Simulation summary

Crystal & Space group & Case & Theory & Remark & Result \\
\hline
Hf$_{26}$Nb$_{2}$Mo$_{4}$C$_{19}$N$_{13}$ & Pmmm, no. 47 & - & DFT (r2SCAN) & - & ΔE$_{f}$ -1.30 eV/atom \\
MgZnO2 & R-3m & - & DFT (r2SCAN) & - & average volume per atom 9.5 Å3/atom \\
ErZrNi & Pnma, no. 62 & - & BEEF-vdW & - & ΔE$_{f}$ -0.33 eV/atom \\
Ca3SnO & R-3m & (20-25) surface & DFT (r2SCAN) & may be polar & specific surface energy 1.02 J m⁻² \\
Sr4Zr4O11 & Pm & (100) surface & DFT (r2SCAN) & - & specific surface energy 1.28 J m⁻² \\
LaAlBr$_{6}$ & P4$_{1}$22, no. 91 & - & r²SCAN+U ΔSCF, scaled to measurement & - & estimated energy of the first Ce³⁺ 4f–5d absorption band 3.49 eV \\
Mg4Ti3O10 & C2 & - & hybrid DFT (HSE06) & - & calculated lowest direct bandgap 4.88 eV; mass per unit volume 3.58 g/cm3; energy relative to competing phases 31 meV atom⁻¹ \\
Pr2CCl2 & R-3m & - & r²SCAN+rVV10 & - & ΔE$_{f}$ -1.66 eV/atom \\